DFT results

| compound | space group | case | method | remark | result | experiment |
|---|---|---|---|---|---|---|
| W2MoO9 | No. 123 | - | LDA | - | E_f -2.4 eV/atom | - |
| LaYTa2O8 | No. 5 | - | SevenNet-l3i5 (machine-learned potential) | - | K_0 135 GPa | - |
| Sn3Se2Te | Immm | on the lattice of Pb3Se2Te | GGA-PBEsol | - | mean nearest-neighbour (NN) spacing 3.059 Å; average Sn-site bond length (6 nearest neighbors) 3.111 Å | - |
| SnGeSi2O8 | P1 | +0.75% uniaxial strain along [001] | r²SCAN | - | m_e* 0.70 m_0 | - |
| PbBi2ZrO6 | No. 155 | external pressure of 6 GPa | SevenNet-0 (machine-learned potential) | - | average volume per atom 16 Å^3/atom | - |
| HfSnNO | No. 160 | - | LDA | - | computed E_g 0.0 eV | - |
| NaMgAs | No. 129 | (001) biaxial strain, ε = -2.25% | PBE0 | - | computed minimum direct band gap 2.516 eV | - |
| GaAl2BN4 | No. 187 | - | PBE+D3(BJ) | - | a-axis length 3.046 Å; unit-cell edge length c 11.95 Å; mass density 3.295 g/cm3; mean nearest-neighbour (NN) spacing 1.758 Å; distance from aluminum to the closest atom in its first coordination shell 1.758 Å; d_max from Al to its first coordination shell 1.758 Å | - |
| InGaAlP3 | P3m1 | - | GGA-PBEsol | - | average volume per atom 22 Å^3/atom | - |
| TaSnS4 | - | 2D sheet | GGA-PBEsol | - | mean nearest-neighbour (NN) spacing 2.486 Å; height difference Δz between the highest and lowest atoms 3.169 Å; a-axis length 3.450 Å; cell parameter along the b axis 6.128 Å; average Sn-site bond length (6 nearest neighbors) 2.650 Å | - |
| AlB6As7 | No. 42 | - | GFN1-xTB (tight binding) | without LO-TO splitting | highest phonon wavenumber at q = 0 (without LO–TO splitting) 848 cm-1 | - |
| ordered Cd0.5Zn0.5O | No. 166 | - | SevenNet-0 (machine-learned potential) | - | Debye temperature from elastic constants 320.2 K | - |
| LaNi2BiSi | No. 107 | - | GGA-PBE | - | E_f -0.6 eV/atom | - |
| SnO2 | P42/nmc | - | GW (G₀W₀@LDA) | - | computed E_g 2.3 eV | SnO2 (tetragonal): band gap 3.6 eV (bulk value) |
| GaSn3 | No. 225 | external pressure of 1.5 GPa | CHGNet 0.3.0 (machine-learned potential) | - | average volume per atom 25 Å^3/atom | - |
| Ga2SeTe2 | No. 160 | - | rev-vdW-DF2 | - | average volume per atom 25 Å^3/atom | - |
| HfZrSi2O8 | P1 | - | r2SCAN0 | - | computed minimum direct band gap 7.359 eV | - |
| OsSi | No. 194 | input structure: wurtzite (B4) | GGA-PBE | doubtful | density of states within about 0.2 eV of the Fermi energy 0.470 states/eV per atom | - |
| SrSi2 | No. 213 | (001) biaxial strain, ε = +1.5% | SevenNet-0 (machine-learned potential) | - | strain energy per atom -0.367 meV atom⁻¹; average in-plane stress (tensile positive) -0.177 GPa | - |
| Si7C6Ge | R3m | - | LDA | - | computed E_g 0.0 eV | - |
| VTa2NbO8 | No. 35 | (001) biaxial strain, ε = +2% | LDA | - | computed E_g 0.0 eV | - |
| ZrSn2GeO8 | No. 35 | - | SevenNet-0 (machine-learned potential) | - | lowest Γ-point phonon frequency excluding acoustic modes (imaginary reported as negative) 109.6 cm-1 | - |
| Ni3Cu4 | I4/mmm | - | SCAN | doubtful: it includes the strain energy of another functional's geometry | E_f 0.0 eV/atom | - |
| InSb | No. 205 | - | revPBE | - | density of states within about 0.4 eV of the Fermi energy 0.195 states/eV per atom | - |